Simulation summary

wurtzite ZnO (P63mc), vacancy of O, charge +1, spin 1/2, about C3v symmetry, nucleus: Zn with 4 O at 1.96 to 2.01 Å, 5.26 Å from the atom with the most spin, mean of 3 alike; DD-PBE0 on HSE06 geometries (remark: this charge is never the stable one; the isotropic part lacks core polarization); isotropic hyperfine coupling constant of ⁶⁷Zn: 2.28 MHz; b(⁶⁷Zn) (hyperfine convention A∥ = a + 2b): 0.25 MHz